{"compound": "monoclinic V₃IrO₉", "space_group": "C2/c", "method": "time-dependent r2SCAN", "position of the main maximum of −Im(1/ε) in TD-DFT [eV]": 18.6}
{"compound": "tetragonal Ir₄Mg₃U", "space_group": "P4/mmm", "method": "time-dependent r2SCAN", "position of the main maximum of −Im(1/ε) in TD-DFT [eV]": 24.2}
{"compound": "cubic IrFe₇", "space_group": "Im-3m", "method": "time-dependent r2SCAN", "position of the main maximum of −Im(1/ε) in TD-DFT [eV]": 25.4}
{"compound": "orthorhombic FeAg₂SiSe₄", "space_group": "Pmn2₁", "method": "time-dependent r2SCAN", "position of the main maximum of −Im(1/ε) in TD-DFT [eV]": 17.4}
{"compound": "tetragonal RuGdPO", "space_group": "P4/nmm", "method": "time-dependent r2SCAN", "position of the main maximum of −Im(1/ε) in TD-DFT [eV]": 19.8}
{"compound": "double perovskite RuLa₂LiO₆", "method": "time-dependent LDA", "position of the main maximum of −Im(1/ε) in TD-DFT [eV]": 30.6}
{"compound": "tetragonal Hg₂CuBS₄", "space_group": "I-4", "method": "time-dependent r2SCAN", "position of the main maximum of −Im(1/ε) in TD-DFT [eV]": 19.9}
{"compound": "monoclinic potassium hexachlororuthenate(IV) (K₂RuCl₆)", "space_group": "C2/m", "method": "time-dependent r2SCAN", "position of the main maximum of −Im(1/ε) in TD-DFT [eV]": 23.9}
{"compound": "MnNiAl", "space_group": "P63/mmc", "method": "time-dependent r2SCAN", "position of the main maximum of −Im(1/ε) in TD-DFT [eV]": 19.4}
{"compound": "trigonal Th₂CeS₃", "space_group": "P-3m1", "method": "time-dependent r2SCAN", "position of the main maximum of −Im(1/ε) in TD-DFT [eV]": 27.9}
{"compound": "rhombohedral ZrUC₂", "space_group": "R-3m", "method": "time-dependent r2SCAN", "position of the main maximum of −Im(1/ε) in TD-DFT [eV]": 20.1}
{"compound": "triclinic Mg₃Fe₃P₄O₁₆", "space_group": "P1", "method": "time-dependent r2SCAN", "position of the main maximum of −Im(1/ε) in TD-DFT [eV]": 23.4}
{"compound": "monoclinic V₂RhS₄", "space_group": "C2/m", "method": "time-dependent r2SCAN", "position of the main maximum of −Im(1/ε) in TD-DFT [eV]": 23.3}
{"compound": "nine-layer rhombohedral barium ruthenate", "method": "time-dependent LDA", "position of the main maximum of −Im(1/ε) in TD-DFT [eV]": 27.5}
{"compound": "pyrochlore yttrium iridate", "method": "time-dependent LDA", "position of the main maximum of −Im(1/ε) in TD-DFT [eV]": 35.4}
{"compound": "hexagonal silicon pyrophosphate (SiP₂O₇)", "space_group": "P6₃/m", "method": "time-dependent r2SCAN", "position of the main maximum of −Im(1/ε) in TD-DFT [eV]": 26.5}
{"compound": "tetragonal Sn₂Cu₂Y", "space_group": "P4/nmm", "method": "time-dependent LDA", "position of the main maximum of −Im(1/ε) in TD-DFT [eV]": 14.4}
{"compound": "trigonal Al₂YSi₂", "space_group": "P-3m1", "method": "time-dependent LDA", "position of the main maximum of −Im(1/ε) in TD-DFT [eV]": 15.6}
{"compound": "monoclinic MoBa₃O₆", "space_group": "P2₁/c", "method": "time-dependent r2SCAN", "position of the main maximum of −Im(1/ε) in TD-DFT [eV]": 28.2}
{"compound": "orthorhombic Pu₄C₂Cl₅", "space_group": "Immm", "method": "time-dependent r2SCAN", "position of the main maximum of −Im(1/ε) in TD-DFT [eV]": 29.6}
{"compound": "monoclinic vanadium diphosphide (VP₂)", "space_group": "C2/m", "method": "time-dependent r2SCAN", "position of the main maximum of −Im(1/ε) in TD-DFT [eV]": 22.0}
{"compound": "monoclinic V₄CaS₈", "space_group": "Cm", "method": "time-dependent r2SCAN", "position of the main maximum of −Im(1/ε) in TD-DFT [eV]": 21.2}
{"compound": "orthorhombic FeMnNiO₄", "space_group": "Imma", "method": "time-dependent r2SCAN", "position of the main maximum of −Im(1/ε) in TD-DFT [eV]": 24.5}
{"compound": "orthorhombic GaV₅C₂", "space_group": "Immm", "method": "time-dependent r2SCAN", "position of the main maximum of −Im(1/ε) in TD-DFT [eV]": 22.8}
{"compound": "orthorhombic perovskite calcium ruthenium trioxide", "method": "time-dependent LDA", "position of the main maximum of −Im(1/ε) in TD-DFT [eV]": 35.9}
{"compound": "monoclinic Al₂Ca₃P₄", "space_group": "C2/c", "method": "time-dependent r2SCAN", "position of the main maximum of −Im(1/ε) in TD-DFT [eV]": 15.8}
{"compound": "cubic titanium monosilicide (TiSi)", "space_group": "Fm-3m", "method": "time-dependent r2SCAN", "position of the main maximum of −Im(1/ε) in TD-DFT [eV]": 18.4}
{"compound": "cubic antiperovskite AuCa₃N", "method": "time-dependent r2SCAN", "position of the main maximum of −Im(1/ε) in TD-DFT [eV]": 11.9}